Computed values

When Nb2FePt (P4/mmm) is calculated with r²SCAN, the avg. Bader charge (Nb) is 0.90 e, the avg. Bader charge (Fe) is -0.68 e and the avg. Bader charge (Pt) is -1.12 e. When Mg8IrPd2 (Immm) is calculated with r²SCAN, the avg. Bader charge (Mg) is 1.47 e, the avg. Bader charge (Ir) is -4.92 e and the avg. Bader charge (Pd) is -3.43 e. When Rb2CuCrS4 (Fddd) is calculated with r²SCAN+rVV10, the avg. Bader charge (Rb) is 0.83 e, the avg. Bader charge (Cu) is 0.55 e, the avg. Bader charge (Cr) is 1.32 e and the avg. Bader charge (S) is -0.88 e. We ran r²SCAN+rVV10 on C16H18NPS2 (P-1) and found that its avg. Bader charge (C) is -0.10 e, its avg. Bader charge (H) is 0.07 e, its avg. Bader charge (P) is 2.55 e, its avg. Bader charge (N) is -1.28 e and its avg. Bader charge (S) is -0.47 e. We ran r²SCAN+rVV10 on Yb4As3 (I-43d) and found that its avg. Bader charge (Yb) is 1.41 e and its avg. Bader charge (As) is -1.88 e. We ran r²SCAN on Sc6OsO12 (R-3) and found that its avg. Bader charge (Sc) is 2.11 e, its avg. Bader charge (Os) is 2.61 e and its avg. Bader charge (O) is -1.27 e. When LiH2SeI (Pmma) is calculated with r²SCAN+rVV10, the avg. Bader charge (Li) is 0.91 e, the avg. Bader charge (H) is -0.03 e, the avg. Bader charge (Se) is -0.05 e and the avg. Bader charge (I) is -0.80 e. We ran r²SCAN on PdAuZnAl (P4mm) and found that its avg. Bader charge (Pd) is -1.22 e, its avg. Bader charge (Au) is -1.19 e, its avg. Bader charge (Zn) is 0.50 e and its avg. Bader charge (Al) is 1.92 e. We ran r²SCAN on ErNiIn (P-62m) and found that its avg. Bader charge (Er) is 1.49 e, its avg. Bader charge (Ni) is -1.11 e and its avg. Bader charge (In) is -0.38 e. When LaRu4Sb12 (Im-3) is calculated with r²SCAN, the avg. Bader charge (La) is 1.59 e, the avg. Bader charge (Ru) is -0.54 e and the avg. Bader charge (Sb) is 0.05 e. We ran r²SCAN+rVV10 on C15H14BrN3O4 (P21) and found that its avg. Bader charge (C) is 0.30 e, its avg. Bader charge (H) is 0.13 e, its avg. Bader charge (O) is -0.83 e, its avg. Bader charge (N) is -0.77 e and its avg. Bader charge (Br) is -0.74 e. When C17H13F4NOS (P-1) is calculated with r²SCAN+rVV10, the avg. Bader charge (C) is 0.24 e, the avg. Bader charge (H) is 0.08 e, the avg. Bader charge (O) is -1.25 e, the avg. Bader charge (N) is -1.28 e, the avg. Bader charge (S) is 0.13 e and the avg. Bader charge (F) is -0.68 e.